DFT results

Calculations on Mg3BeS4 (Pmn21) with HSE06 yield a formation energy of -1.45 eV/atom. Calculations on Ge1 Pt1 Se1 (P2_13) with r2SCAN yield a formation energy of -0.60 eV/atom. Calculations on In15 Ir1 Sb16 (I-4m2) with r2SCAN+rVV10 yield a formation energy of -0.14 eV/atom. Calculations on Cd28 Li3 Se32 V1 (P-42m) with r2SCAN+rVV10 yield a formation energy of -0.74 eV/atom. Calculations on Al2 As2 Cs1 Ir4 (P4/mmm) with r2SCAN yield a formation energy of -0.66 eV/atom. Calculations on Lu3 O24 Si1 Ta1 V7 (P1) with HSE06 yield a formation energy of -2.85 eV/atom. With r2SCAN, we obtain for Bi2 S1 (P-3m1) a formation energy of -0.19 eV/atom. Calculations on Ba3 Bi4 Br6 I6 Sr9 (C2) with HSE06 yield a formation energy of -1.79 eV/atom. With r2SCAN+U, we obtain for B1 Co7 Cs16 F1 Li16 O31 (P1) a formation energy of -1.71 eV/atom. Calculations on As2 Hf1 Zn1 (I-42d) with r2SCAN+rVV10 yield a formation energy of -0.41 eV/atom. With r2SCAN, we obtain for Ga2 Ni5 Zn3 (C2/m) a formation energy of -0.32 eV/atom. Calculations on Rb3 S12 Sc8 (P2/m) with r2SCAN+rVV10 yield a formation energy of -2.10 eV/atom.